DFT results

PBEsol+SOC gives the (10-10) facet of K2AgVCl6 (P-3m1) (film 5.9 angstroms in thickness) a magnetic moment of 0.20 μB per atom.